Simulation summary

According to HSE, a Hg-for-Al substitution in 2H-aluminum nitride (charge 0, spin 1/2, about C3v symmetry, nucleus: Al with 4 N at 1.89 to 1.92 Å, 7.17 Å from the atom with the most spin) (remark: the isotropic part lacks core polarization) has a principal ²⁷Al hyperfine value (smallest in size) of 3.12 MHz, a principal ²⁷Al hyperfine value (middle in size) of 3.12 MHz and a principal ²⁷Al hyperfine value (largest in size) of 5.93 MHz.